Simulation summary

With transition-state theory on optB88-vdW//r2SCAN+rVV10 (no better than guessing on published processes), we obtain for the initial uptake of tetrakis(dimethylamido)hafnium with no inhibitor on bare Rh(111) versus amorphous HfO2 with 6.7 OH per nm² (precursor at 10 Pa) (remark: r2SCAN+rVV10 missed its lab check on sticking probabilities; first steps on ideal surfaces, not a film's selectivity; one patch of a glass that a learned potential made; this approach missed its lab check on selectivity; uptake on Rh(111) may be too high) a log10 of the uptake rate ratio of Rh(111) to HfO2 at 150 °C of 0.0, a log10 of the uptake rate ratio of Rh(111) to HfO2 at 250 °C of 0.0 and a log10 of the uptake rate ratio of Rh(111) to HfO2 at 350 °C of 0.0.